Calculated properties

compound & symmetry & system & theory & remark & result \\
\hline
3C-SiC & - & H–O complex (Hᵢ–O_C), in its lowest form at each charge & r2SCAN & the pair may not be bound; not checked against measurements & lowest principal value of the elastic dipole (positive if it expands the crystal) (charge +3, Fermi level at the valence band top) -2.2 eV; middle principal value of the elastic dipole (positive if it expands the crystal) (charge +3, Fermi level at the valence band top) 3.7 eV; highest principal value of the elastic dipole (positive if it expands the crystal) (charge +3, Fermi level at the valence band top) 5.5 eV \\
elementary step O₃* + * → O₂* + O* on Ir(211) & - & - & optB88-vdW//rev-vdW-DF2 & not checked against measurements; a stray imaginary mode, so a lower structure may lie near & reaction energy (each species adsorbed separately) -2.95 eV \\
C₂H₄ adsorbed on CH₃-terminated Si(111), with one CH₃ on each top Si atom & - & coverage 0.87 per nm², intact & HSE06-D3//r²SCAN+rVV10 & not checked against measurements; at best metastable, as a reacted form is lower in r2SCAN+rVV10 & adsorption energy (negative if bound) -0.17 eV \\
gas-phase AsCl₂⁺ production via e⁻ + AsCl₂(NCO) → AsCl₂⁺ + NCO + 2e⁻ & - & - & B2GP-PLYP-D3(BJ)//ωB97X-D3(BJ) & not checked against measurements & thermochemical threshold energy at 0 K 11.96 eV \\
gallium and vanadium co-doped Hf₀.₅Zr₀.₅O₂, monoclinic P21/c polymorph, 9.38% and 9.38% of cation sites respectively & - & stress-free, one quasi-random Hf13Zr13Ga3V3O64 cell & r²SCAN+rVV10 & - & mean Bader charge of Ga 2.01 e; mean Bader charge of Hf 2.72 e; mean Bader charge of Zr 2.68 e; mean Bader charge of V 2.36 e; mean Bader charge of O -1.30 e \\
H_i near the a-SiO₂/a-InGaZnO₄ interface & - & 5.7 Å into the amorphous SiO2 from interface 1, bonded to 1 O at charge +1, bonded to 1 Si at charge -1 & HSE06 & one site in one model; a metastable level; includes a wider rearrangement of the stack; its depth differs with its charge; this method missed its lab check; includes rebonding & mass-weighted displacement ΔQ between the charge states (0/-1) 19.7 amu^½ Å \\
diamond (C) & - & O–Al complex (O_C–Al_C), charge -1 & r2SCAN & such values missed their lab check & initial-state C 1s binding-energy shift from the perfect crystal (mean over 2 atoms 3.0 Å from the defect's centre, the lower in value of 2 sorts there) -1.10 eV; initial-state C 1s binding-energy shift from the perfect crystal (mean over 3 atoms 3.0 Å from the defect's centre, the higher in value of 2 sorts there) -0.41 eV; initial-state C 1s binding-energy shift from the perfect crystal (one atom 3.4 Å from the defect's centre) -0.29 eV \\
zircon-type ZrSiO₄ & - & O vacancy, charge -1, spin 1/2, about Cs symmetry, nucleus: O with 1 Si at 1.64 Å and 2 Zr at 2.11 to 2.25 Å, 2.25 Å from the atom with the most spin & PBEsol on HSE06 geometries & - & isotropic ¹⁷O hyperfine coupling a 1.70 MHz; axial ¹⁷O hyperfine coupling b (A∥ = a + 2b) -1.75 MHz; quadrupole coupling eQVzz/h of ¹⁷O -3.02 MHz; net spin on the atom (in its Voronoi cell) 0.024 electrons \\
layer of adsorbed CH on aluminum-terminated Al₃Ti (110) & - & 1.4 nm² cell & optB88-vdW//rev-vdW-DF2 & not checked against measurements; the surface itself rearranges & mean formation energy per adsorbate (8.6 per nm², against CH4(g) and H2(g)) 1.42 eV \\
InGaZnO4 & P2/m & Pt on Ga's site, with its cations ordered, net spin 0 μB at charge +1 and 1 μB at charge 0 & r2SCAN & a lower electronic state was found; such values missed their lab check & relaxation energy (charge +1, from the geometry of charge 0) 0.85 eV; Huang Rhys factor (charge +1, from the geometry of charge 0) 21; effective phonon energy (charge +1, along the +1/0 configuration coordinate) 34 meV; relaxation energy (charge 0, from the geometry of charge +1) 0.94 eV; Huang Rhys factor (charge 0, from the geometry of charge +1) 26; effective phonon energy (charge 0, along the +1/0 configuration coordinate) 30 meV \\
model SiOCH: methylated a-SiO₂, 2.8 Si-CH₃ nm⁻², 1.4 OH nm⁻² & - & reaction O-H* + SiMe3(OMe) → O-SiMe3* + MeOH (SiMe3(OMe) = methoxytrimethylsilane), 1.45 nm² cell & r²SCAN+rVV10 & this method missed its lab check on barriers; one patch of a glass that a learned potential made; the slab may have a lower form & activation barrier (from the adsorbed state) 1.42 eV; transition-state energy (relative to the separated reactants) 0.53 eV \\
cubic SrTiO3 & Pm-3m & In on Sr's site & r²SCAN with HSE06 band edges & the host's gap is unsure; this method missed its lab check & transition level above valence band (+1/-1) 2.89 eV; transition level below conduction band (+1/-1) 0.44 eV \\